DFT results

We ran DD-PBE0 on Cl_O in amorphous Ga-Zn oxide (Ga:Zn = 1:1) (remark: a learned potential made the glass; not checked against measurements) and found that its standard deviation over sites of the Fermi level, counted upwards from the conduction band minimum, at which the ion takes two electrons and parts into a neutral O vacancy and a distant ion (charge +1) is 0.39 eV.
We ran r2SCAN on a-InGaZnO (In:Ga:Zn = 3:2:1) with one O atom replaced by F (remark: a learned potential made the glass; not checked against measurements; some of the neutral vacancies are shallow in r2SCAN, and may ionise in a larger cell) and found that its standard deviation over sites of the Fermi level, counted upwards from the conduction band minimum, at which the ion takes two electrons and parts into a neutral O vacancy and a distant ion (charge +1) is 0.15 eV.